First-principles data

Sc3CuS3TeSe (space group P-6)
functional: PBE
remark: doubtful
electron effective mass m*: 1.44 m_0

Pb4HfZrSn2O12 (space group Amm2)
functional: PBEsol
electron effective mass m*: 0.34 m_0

PVO4 (space group I-4)
functional: WC
remark: doubtful
electron effective mass m*: 2.37 m_0

ZnZrO3 (space group R3c)
functional: revPBE
electron effective mass m*: 0.53 m_0

strontium hafnium titanium oxide (Sr2HfTiO6) (space group I4/m)
functional: RPBE
remark: doubtful
electron effective mass m*: 0.83 m_0

ordered Sn0.0625Ge0.0625Si0.875 (space group Cm)
functional: GFN1-xTB (tight binding)
remark: doubtful: the gap is so narrow that the bands may be inverted
electron effective mass m*: 0.38 m_0

lanthanum yttrium niobium oxide (LaYNb2O8) (space group P2)
functional: r2SCAN
electron effective mass m*: 1.88 m_0

zirconium tin sulfide (ZrSn3S8) (space group P2/m)
functional: PBE+D3(BJ)
electron effective mass m*: 0.55 m_0

Na3OBr (trisodium oxybromide) (space group Pm-3m)
functional: LDA
electron effective mass m*: 0.28 m_0

PbBr2 (lead bromide) (space group Pnma)
functional: r2SCAN+rVV10
electron effective mass m*: 0.43 m_0

BiSbSeTe2 (space group Pm)
functional: r2SCAN
electron effective mass m*: 0.17 m_0

Na3LiS4 (space group P-6m2)
functional: vdW-DF
electron effective mass m*: 0.49 m_0

YInSc8Ga2N12 (space group C2/m)
functional: r2SCAN+D3(BJ)-ATM+SOC
electron effective mass m*: 0.31 m_0

Pb5S4Se (space group Immm)
functional: LDA
remark: doubtful: the gap is so narrow that the bands may be inverted
electron effective mass m*: 0.11 m_0

ZrAsPS6 (space group Pm)
functional: PBE
electron effective mass m*: 0.75 m_0

Sn2Ge2SeS2Te (space group Pm)
functional: PBEsol
electron effective mass m*: 0.48 m_0

GeSi2O6 (space group C222)
functional: r2SCAN
electron effective mass m*: 0.53 m_0

HfZrGe2O8 (space group Pm)
functional: r2SCAN+D3(BJ)
remark: doubtful
electron effective mass m*: 1.16 m_0

SnZnSSe (space group R3m)
functional: LDA
remark: doubtful
electron effective mass m*: 0.13 m_0

ordered Sb2Se0.75S2.25 (space group Pm)
functional: LDA
electron effective mass m*: 0.39 m_0

In6Te3Se2S (space group Cm)
functional: r2SCAN
electron effective mass m*: 0.08 m_0

W2MoS5Te (space group Cm), 2D sheet, number of layers: 1
functional: GLLB-SC
electron effective mass m*: 0.45 m_0

H2Zn4AsPO10 (space group P1)
functional: r2SCAN
electron effective mass m*: 0.40 m_0

As2Te3 (arsenic telluride) (space group C2/m), 2D sheet, number of layers: 1
functional: r2SCAN+D3(BJ)
electron effective mass m*: 0.12 m_0

Sb3Ga3Se6Te2S, 2D sheet
functional: PBEsol
remark: doubtful: the gap is so narrow that the bands may be inverted
electron effective mass m*: 0.29 m_0

ordered In0.8Al0.2P (space group R3m)
functional: PBE
electron effective mass m*: 0.07 m_0

InAl2AsSb2 (space group Cm)
functional: r2SCAN
electron effective mass m*: 0.09 m_0

4H-gallium selenide
functional: GLLB-SC
electron effective mass m*: 0.14 m_0
observed: GaSe (phase not stated): electron mass 0.5 m_e (in the basal plane)

Ga2AlPAs2 (space group P3m1)
functional: revPBE+SOC
electron effective mass m*: 0.08 m_0

SnGe2N4 (space group P21/m)
functional: PBE
electron effective mass m*: 0.17 m_0

SnPtS4 (space group P2/m), sheet, 2 layers
functional: LDA
electron effective mass m*: 0.70 m_0

Ge4SSeTe2 (space group Pm)
functional: LDA
remark: doubtful: the gap is so narrow that the bands may be inverted
electron effective mass m*: 0.18 m_0